Formula, System, Functional, Remark, Vertical ionization energy [eV], Adiabatic ionization energy [eV], Vertical electron affinity [eV], Adiabatic electron affinity [eV], Anion vertical detachment energy [eV]
gaseous LaS, name: lanthanum monosulfide, CCSD(T)//ωB97X-D3(BJ), not checked against measurements, 5.60, 5.56, 1.35, 1.38, 1.40
gaseous GeH(NMe2)2, name: bis(dimethylamido)hydridogermanium, B2GP-PLYP-D3(BJ)//ωB97X-D3(BJ), not checked against measurements, 6.53, 5.74, 0.69, 1.58, 2.56